We ran PBEsol, Reuss's bound at 300 K on B₂BeC₂ (Pbcm, orthorhombic) and found that its Reuss bulk modulus at 300 K by PBEsol is 142.1 GPa.

When ordered Cs₀.₅Li₀.₅Cl (P4/nmm, tetragonal) is calculated with PBEsol, Reuss's bound at 300 K, the Reuss bulk modulus at 300 K by PBEsol is 15.4 GPa.

We ran PBEsol, Reuss's bound at 300 K on CaN₂Ta (R3̄m, rhombohedral) and found that its Reuss bulk modulus at 300 K by PBEsol is 204 GPa.

We ran PBEsol, Reuss's bound at 300 K on marcasite P₂Ru and found that its Reuss bulk modulus at 300 K by PBEsol is 200 GPa.

We ran PBEsol, Reuss's bound at 300 K on BSi₃Zr₅ (P6₃/mcm, hexagonal) and found that its Reuss bulk modulus at 300 K by PBEsol is 142.3 GPa.

We ran PBEsol, Reuss's bound at 300 K on BeSiZr (P6₃/mmc, hexagonal) and found that its Reuss bulk modulus at 300 K by PBEsol is 141 GPa.

We ran PBEsol, Reuss's bound at 300 K on antiperovskite Ho₃InN and found that its Reuss bulk modulus at 300 K by PBEsol is 95.6 GPa.

When NaBa2BiO (P4/mmm) is calculated with PBEsol, Reuss's bound at 300 K, the Reuss bulk modulus at 300 K by PBEsol is 38 GPa.

When La₃NaS₄ (Pm3̄m, cubic) is calculated with PBEsol, Reuss's bound at 300 K, the Reuss bulk modulus at 300 K by PBEsol is 73.8 GPa.

When BaSi (Cmcm, orthorhombic) is calculated with PBEsol, Reuss's bound at 300 K, the Reuss bulk modulus at 300 K by PBEsol is 33.4 GPa.

When Heusler GaLiPd₂ is calculated with PBEsol, Reuss's bound at 300 K, the Reuss bulk modulus at 300 K by PBEsol is 127.9 GPa.

We ran PBEsol, Reuss's bound at 300 K on Al₂Ga₃Sb₄Si (P1, triclinic) and found that its Reuss bulk modulus at 300 K by PBEsol is 53.5 GPa.

We ran PBEsol, Reuss's bound at 300 K on As₂CaPd₂ (I4/mmm, tetragonal) and found that its Reuss bulk modulus at 300 K by PBEsol is 92 GPa.

We ran PBEsol, Reuss's bound at 300 K on Ni₃Pb₂S₂ (R3̄m, rhombohedral) and found that its Reuss bulk modulus at 300 K by PBEsol is 67.8 GPa.

We ran PBEsol, Reuss's bound at 300 K on CRe₃ (P6₃/mmc, hexagonal) and found that its Reuss bulk modulus at 300 K by PBEsol is 393.9 GPa.

When RuSi₃Y (I4mm, tetragonal) is calculated with PBEsol, Reuss's bound at 300 K, the Reuss bulk modulus at 300 K by PBEsol is 127.2 GPa.

We ran PBEsol, Reuss's bound at 300 K on BC₅La (Amm2, orthorhombic) and found that its Reuss bulk modulus at 300 K by PBEsol is 135.9 GPa.

In the lab, LaRu4Sb12 (Im-3) shows a bulk modulus of 98 GPa (filled skutterudite). We ran PBEsol, Reuss's bound at 300 K on LaRu4Sb12 (Im-3) and found that its Reuss bulk modulus at 300 K by PBEsol is 102.4 GPa.

When Cd₅LuNi (Cmcm, orthorhombic) is calculated with PBEsol, Reuss's bound at 300 K, the Reuss bulk modulus at 300 K by PBEsol is 69.8 GPa.

We ran PBEsol, Reuss's bound at 300 K on CuGeSc (P6̄2m, hexagonal) and found that its Reuss bulk modulus at 300 K by PBEsol is 111.4 GPa.

When BaHHgSb (P3m1, trigonal) is calculated with PBEsol, Reuss's bound at 300 K, the Reuss bulk modulus at 300 K by PBEsol is 36.5 GPa.

When Ga₈Ir₄LaRu₄ (I4/mmm, tetragonal) is calculated with PBEsol, Reuss's bound at 300 K, the Reuss bulk modulus at 300 K by PBEsol is 189.6 GPa.

We ran PBEsol, Reuss's bound at 300 K on SrCaTl14 (P4/mmm) and found that its Reuss bulk modulus at 300 K by PBEsol is 31.2 GPa.

We ran PBEsol, Reuss's bound at 300 K on L10 IrTa and found that its Reuss bulk modulus at 300 K by PBEsol is 290 GPa.